Simulation summary

| compound | space group | case | method | remark | result |
|---|---|---|---|---|---|
| non-crystalline InGaZnO4 formed by cooling at 270 kelvin per picosecond | - | Zn atom (bonded to 4 O; 2.86 Å from the defect) at an O vacancy holding two H (charge +2; as one H on metal and a hydroxyl; the missing O was bonded to 2 In, 1 Ga and 1 Zn; nearest metals Ga at 1.7 Å, Zn at 2.2 Å, In at 2.3 Å, In at 2.3 Å and In at 3.7 Å) | HSE06 on r2SCAN geometries | such values missed their lab check; a learned potential made the glass | electric quadrupole interaction constant C_Q(⁶⁷Zn) 22.0 MHz |
| SiF2CH3* → SiFCH3* + F* on the Si-terminated Mo3Si(110) surface | - | - | harmonic transition-state theory on rev-vdW-DF2 | this method missed its lab check on barriers | lg(k_fwd/s⁻¹) at 200 °C 9.6; lg(k_fwd/s⁻¹) at 300 °C 10.2; lg(k_fwd/s⁻¹) at 400 °C 10.6; log10 of the site-normalized backward rate constant in s⁻¹ at unit coverages, 300 °C 11.4 |
| gas-phase reaction HfMe(OMe)3 → Hf(OMe)3 + Me | - | - | a collision-limit estimate on PBE0-D3(BJ) | not checked against measurements | log10 of an upper bound on the high-pressure rate constant in s⁻¹ at 200 °C -14.6; log10 of an upper bound on the high-pressure rate constant in s⁻¹ at 300 °C -8.6; log10 of an upper bound on the high-pressure rate constant in s⁻¹ at 400 °C -4.4 |
| CH3NH2(ads) → CH2NH2(ads) + H(ads) on NiSi(111) with mixed Ni/Si termination | - | - | rev-vdW-DF2 | not checked against measurements | ΔE_rxn (species adsorbed separately) -0.24 eV |
| α-Al2O3 | R-3c | interstitial Fe, charge +1, spin 3/2, about Ci symmetry, nucleus: Al with 6 O at 1.84 to 2.03 Å and 1 Fe at 2.19 Å, 2.19 Å from the atom with the most spin, mean of 2 alike | PBEsol on HSE06 geometries | - | ²⁷Al nuclear quadrupole coupling constant (NQCC) -7.04 MHz; atomic spin population (Voronoi partitioning) -0.016 electrons |
| the reaction MoO2Cl2* + Si* → MoO2Cl* + SiCl* on Si-terminated tetragonal MoSi2(112) precovered with 12.1 O per nm² | - | 1.24 nm² cell | RPBE//rev-vdW-DF2 | this method puts whole depositions too far uphill; the surface itself rearranges; an adsorbed state may be short-lived; it may split as it lands; the layer rearranges into a higher form than its reference, and a lower one may exist; the layer rearranges into a lower form than its reference; the layer has a lower arrangement that the search missed; may include a further rebuilding of the surface | ΔE_rxn (species adsorbed separately) 1.18 eV |
| a-InGaZnO (In:Ga:Zn = 1:3:2) | - | Ga atom (bonded to 4 O; to 5 O without the defect; 2.34 Å from the defect) at interstitial H (charge -1; as a hydroxyl; nearest metals Ga at 2.3 Å, Zn at 2.6 Å, Ga at 2.7 Å, Zn at 2.9 Å and Zn at 3.3 Å) | r2SCAN | not checked against measurements; a learned potential made the glass; metals trap two of the electrons, and in HSE06 such forms are almost never as stable as charge +1; without the cell's charged background, about 0.2 eV higher per unit of positive charge; with the core hole its sign may differ | Ga 1s XPS binding energy shift (initial-state approximation) referenced to the mean of all Ga sites in the defect-free film 0.18 eV; initial-state gallium 1s core-electron binding energy minus that of the same atom without the defect 0.09 eV |
| adsorbate-free monoclinic HfO2(-111) | - | one impact of a neutral 35 eV Ar atom, incident along the normal, aimed at a point 0.1 Å from the middle of the widest gap between the top atoms, on a line that passes 0.30 Å from O 2.0 Å below the top and 1.78 Å from Hf 1.5 Å below the top, slab at 0 K | r2SCAN molecular dynamics | one trajectory, not a mean | max. Ar depth relative to the highest host atom (positive below, negative above) 1.30 Å; shortest distance reached between the projectile and any hafnium atom 1.90 Å; shortest distance reached between the projectile and any oxygen atom 1.53 Å; maximum recoil energy of any O target atom 6.39 eV; maximum recoil energy of any Hf target atom 4.31 eV |
| bare TiN(100) | - | MoCl5 adsorbed on a full inhibitor layer of butanethiol (bound by BuSH → C4H9S* + ½ H2; 5.6 per nm²), 1.78 nm² cell | transition-state theory on rev-vdW-DF2//r2SCAN+rVV10 | not checked against measurements; the adsorbed precursor is ionized, so this holds only at about one per cell; the reference layer relaxed to a lower form; with estimated vibrations | activation energy of non-dissociative desorption at 400 °C (Arrhenius) 0.62 eV; log10 of the rate coefficient for molecular desorption in s⁻¹ at 250 °C 10.8; log10 of the rate coefficient for molecular desorption in s⁻¹ at 400 °C 12.2; log10 of the rate coefficient for molecular desorption in s⁻¹ at 550 °C 13.0 |
| α-quartz SiO2(0001) with 9.7 geminal silanols per nm² | - | etch step (*O)2Si(OH)2 + COF2(g) → (*O)2SiF(OH) + COF(OH)(g) (COF2 replacing OH), 1.44 nm² cell | RPBE//r2SCAN+rVV10 | not checked against measurements | adsorption energy E_ads prior to reaction, with negative values for exothermic adsorption 0.13 eV; reaction energy from the separated reactants to the separated products -0.55 eV; reaction energy before product desorption, relative to the separated reactants -0.83 eV; desorption energy of the product molecule 0.28 eV |
| bond cleavage in gaseous InFBr2⁻ yielding InFBr⁻ and a neutral Br atom | - | - | ωB97M-V//ωB97X-D3(BJ) | not checked against measurements | ΔE of dissociation at 0 K 2.26 eV |
| Laves phase RbBi2 | - | crystal structure from r2SCAN | r2SCAN with spin–orbit coupling | without dispersion, so weakly bound layers or chains may lie too far apart | ρ₀λ product (constant mean free path approximation) 21.5 ×10⁻¹⁶ Ω m² |
| Al1 Au1 | P21/m | Au self-interstitial (Au_{i}), β = 92° | r2SCAN | not checked against measurements | migration volume across (100) 1.8 Å3; Vineyard effective frequency ν* across (100) 3.6 THz; magnitude of the saddle's imaginary frequency across (100) 0.7 THz |
| gas-phase dissociation Mg(NH2)(NEtMe)⁻ → Mg(NH2)⁻ + NEtMe | - | - | ωB97M-V//ωB97X-D3(BJ) | not checked against measurements | ΔE of dissociation at 0 K 2.05 eV |
| gaseous B(NHMe)2 | - | name: bis(methylamido)boron | ωB97M-V//ωB97X-D3(BJ) | not checked against measurements | adiabatic electron affinity (AEA) 0.17 eV |
| tungsten | Im-3m | substitutional Na atom (Na_{W}) | RPBE on r2SCAN geometries | not checked against measurements | dissolution energy of Na, referenced to bulk Na 3.75 eV |
| AlN (0001) face bearing NH3 on one in four first-layer Al atoms and NH2 on all the others, once Br has displaced 6.0 NH2/nm² | - | in-plane supercell area: 1.00 nm2 | r2SCAN+rVV10 | a rebuilt layer, which a real surface needn't reach; the polar slab has an unscreened field | ΔE_vac vs. the unmodified surface (referenced to the potential deep in the slab) 1.60 eV |
| gaseous MnH(CO) | - | name: carbonylhydridomanganese | r2SCAN-D4//ωB97X-D3(BJ) | not checked against measurements | vertical ionization potential 7.63 eV; IE_ad 7.15 eV; EA (vertical) 0.74 eV; adiabatic electron affinity (AEA) 0.65 eV; E(neutral) − E(anion) at the anion's equilibrium geometry 0.65 eV |
| fcc Cu(111)/S/fcc Cu(111) junction with 7.5 S atoms per nm² | - | from the lower lead upward, close-packed rows aligned, the leads mutually twinned | LAK + Landauer transport | the same calculation in r2SCAN missed its lab check on sharp joins of pure metals; an idealized interface; a lower structure may exist | area-specific resistance 0.945 fΩ m²; mean reflection coefficient for electrons 51.4 %; areal Landauer conductance 0.5436 ×10¹⁵ S/m² |
| BH2OH* dissociation into BH2* and OH* on Mo(110) | - | - | harmonic transition-state theory on optB88-vdW//rev-vdW-DF2 | the same calculation in rev-vdW-DF2 missed its lab check on barriers | lg(k_fwd/s⁻¹) at 200 °C 6.6; lg(k_fwd/s⁻¹) at 300 °C 7.8; lg(k_fwd/s⁻¹) at 400 °C 8.7; log10 of the site-normalized backward rate constant in s⁻¹ at unit coverages, 300 °C 4.2; log10 of the probability of reaction per surface impingement from the gas at 300 °C 0.0 |
| bare TiN(100) versus amorphous SiO2 with 4.1 OH per nm² | - | initial uptake of tricarbonyl(trimethylenemethane)ruthenium after the inhibitor butylamine (100 Pa; a layer with a one-molecule gap in each cell wherever it stays), precursor at 10 Pa | transition-state theory on r2SCAN+rVV10 (no better than guessing on published processes) | this method missed its lab check on sticking probabilities; first steps on ideal surfaces, not a film's selectivity; one patch of a glass that a learned potential made; the reference surface relaxed to a lower form; the slab has a lower form; this approach missed its lab check on selectivity; uptake on TiN(100) is rough | log₁₀ of the uptake-rate ratio of TiN(100) to SiO2 at 150 °C -18.6 |
| substrate-free Hf0.5Zr0.5O2 film 8 cation layers thick, cut parallel to the (-101) plane of the monoclinic P21/c crystal | - | hafnium and zirconium occupying alternate planes, 1 HCl added to each face of the 35 Å² cell | r2SCAN+rVV10 | not checked against measurements | average cation–Cl bond length for surface Cl coordinated to 1 cation 2.39 Å; mean q_Bader of surface Cl bound to 1 cation -0.67 e; average surface M–O_3c bond length 2.10 Å; mean Bader charge qB of μ_3-O at the surface -1.30 e; ⟨M–OH⟩ bond length for surface OH shared by 2 metal centers 2.18 Å; avg. OH Bader charge (at the surface, bound to 2 cations) -0.68 e |
| added Al atom in a-SnO2 | - | net charge +3, mean of the cells | r2SCAN | a learned potential made the glass | Bader charge on the aluminum (Al) atom before migration 2.59 e; N↑ − N↓ in the initial state of migration 0 μ_B; d_min(Al–X), X = any atom, migration initial state 1.80 Å; network deformation energy of the glass in the initial configuration of the diffusion hop 4.29 eV |
| the gas-phase dissociative electron attachment e⁻ + AlH3(PMe3) → AlH3⁻ + PMe3 | - | - | CCSD(T)//ωB97X-D3(BJ) | not checked against measurements | reaction threshold energy from thermochemistry at 0 K 0.72 eV |